Simulation summary

## B2 LaTl, r²SCAN geometry
LAK results
Sharvin conductance per unit area through the (001) plane: 0.286 ×10¹⁵ S/m²
Sharvin conductance per unit area through the (110) plane: 0.293 ×10¹⁵ S/m²
Sharvin conductance per unit area through the (111) plane: 0.283 ×10¹⁵ S/m²

## Nb2CS MAX phase in P6_3/mmc, r²SCAN geometry
r2SCAN with spin–orbit coupling results
Sharvin conductance per unit area through the (0001) plane: 0.336 ×10¹⁵ S/m²
Sharvin conductance per unit area through the (10-10) plane: 0.741 ×10¹⁵ S/m²
Sharvin conductance per unit area through the (11-20) plane: 0.731 ×10¹⁵ S/m²
Sharvin conductance per unit area through the (10-11) plane: 0.729 ×10¹⁵ S/m²

## SrAl2 in Imma, r2SCAN structure, axes a < c < b
r2SCAN results
Sharvin conductance per unit area through the (001) plane: 0.119 ×10¹⁵ S/m²
Sharvin conductance per unit area through the (100) plane: 0.179 ×10¹⁵ S/m²
Sharvin conductance per unit area through the (010) plane: 0.0997 ×10¹⁵ S/m²
Sharvin conductance per unit area through the (110) plane: 0.165 ×10¹⁵ S/m²
Sharvin conductance per unit area through the (101) plane: 0.169 ×10¹⁵ S/m²
Sharvin conductance per unit area through the (011) plane: 0.115 ×10¹⁵ S/m²

## MoSn2 in P6_222, r²SCAN geometry
r2SCAN results
Sharvin conductance per unit area through the (0001) plane: 0.132 ×10¹⁵ S/m²
Sharvin conductance per unit area through the (10-10) plane: 0.285 ×10¹⁵ S/m²
Sharvin conductance per unit area through the (11-20) plane: 0.286 ×10¹⁵ S/m²
Sharvin conductance per unit area through the (10-11) plane: 0.277 ×10¹⁵ S/m²

## CrB-type scandium monosilicide
r2SCAN with spin–orbit coupling results
remark: not checked against measurements
Sharvin conductance per unit area through the (111) plane: 0.610 ×10¹⁵ S/m²
orientation-averaged ballistic conductance per unit area: 0.503 ×10¹⁵ S/m²

## CaNiGa2 in Cmcm, r2SCAN-optimized geometry with lattice parameters a < c < b
HSE06 results
Sharvin conductance per unit area through the (111) plane: 0.612 ×10¹⁵ S/m²

## YNi4P2 in P4_2/mnm, r²SCAN geometry
PBEsol results
Sharvin conductance per unit area through the (001) plane: 0.538 ×10¹⁵ S/m²
Sharvin conductance per unit area through the (100) plane: 0.396 ×10¹⁵ S/m²
Sharvin conductance per unit area through the (110) plane: 0.411 ×10¹⁵ S/m²
Sharvin conductance per unit area through the (101) plane: 0.517 ×10¹⁵ S/m²
Sharvin conductance per unit area through the (111) plane: 0.501 ×10¹⁵ S/m²

## orthorhombic rhodium germanide, structure optimized with r2SCAN, axes chosen so that c > a > b
PBEsol results
Sharvin conductance per unit area through the (001) plane: 0.439 ×10¹⁵ S/m²
Sharvin conductance per unit area through the (100) plane: 0.306 ×10¹⁵ S/m²
Sharvin conductance per unit area through the (010) plane: 0.769 ×10¹⁵ S/m²
Sharvin conductance per unit area through the (110) plane: 0.685 ×10¹⁵ S/m²
Sharvin conductance per unit area through the (101) plane: 0.357 ×10¹⁵ S/m²
Sharvin conductance per unit area through the (011) plane: 0.709 ×10¹⁵ S/m²